First-principles data

HSEsol gives CaCoAuGe₂ (space group I4̄m2, No. 119) (remark: doubtful) a volume of 18.4 Å³/atom.
r²SCAN+D4 predicts that a sheet of GaSe has an ionization potential of 6.02 eV.
RPA@r²SCAN gives VMoNi₄ (space group Pmmm, No. 47) (1/1 superlattice) a formation energy of -0.13 eV/atom.
r2SCAN gives RhAuCd₂In₂ (space group P4mm, No. 99) (3/3 superlattice) a volume of 22.1 Å³/atom.
PBEsol+DMFT predicts that MoSe₂F (space group R3̄m, No. 166) has a largest lasting moment of a d shell in the paramagnet of 0.127 μB, a largest instantaneous moment of a d shell of 1.806 μB and a mass enhancement of the quasiparticles of 1.096.
r2SCAN predicts that TaMoC2 (space group P-6m2) (4 + 4 superlattice) has a volume of 10.9 Å³/atom.
HSE06 predicts that SnS₂ (tin(IV) sulfide) (space group I4̄2d, No. 122) has a calculated band gap of 3.14 eV. Measurements on SnS2 (P-3m1) find a band gap of 2.2 eV (298 K, direct).
MACE-MPA-0 (machine-learned potential) predicts that Ti3Mn3O (space group P-31m) (2 + 2 superlattice) has a bulk modulus of 94 GPa.
PBEsol predicts that ErVS₄ (space group I4₁/amd, No. 141) has a magnetic moment of 0.49 μB/atom.
HSE06 predicts that TiNiPt₂Al₂ (space group Amm2, No. 38) (remark: doubtful: it includes the strain energy of another functional's geometry) has a formation energy of -0.85 eV/atom.
r2SCAN predicts that VMnCr (space group Cmmm) (1 + 1 superlattice) has a volume of 11.5 Å³/atom.
HSE06 predicts that ZrPtSi2 (space group Cmcm) has a formation energy of -0.95 eV/atom.
HSE06 gives SrGeN (space group P4/nmm, No. 129) a volume of 18.5 Å³/atom.
MS-B86bl predicts that Fe₃Ir₄Cu (space group P4/mmm, No. 123) (remark: not the ground state; doubtful: it includes the strain energy of another functional's geometry) has a formation energy of 0.01 eV/atom.
BEEF-vdW predicts that Mg₂Pt₂AlGa (space group P6̄m2, No. 187) (1/1 superlattice) has a volume of 16.7 Å³/atom.
MGGAC gives RhPt₂Al₂ (space group Cmmm, No. 65) a density of states within about 0.4 eV of the Fermi level of 0.240 states/eV per atom.